Computed values

At the r2SCAN molecular dynamics level, the Al PKA in AlF3 (176-atom α-AlF3 supercell at 0 K, 6-fold F-coordinated recoil atom, v ∥ [1 -0.81 -0.19 0.09], 38° to the nearest bond, b = 1.0 Å for the F atom 3.4 Å ahead) (remark: not checked against measurements) shows a threshold displacement energy for any permanent damage of 41.0 eV and a displacement threshold energy E_d for creating a Frenkel pair of any atom of 41.0 eV.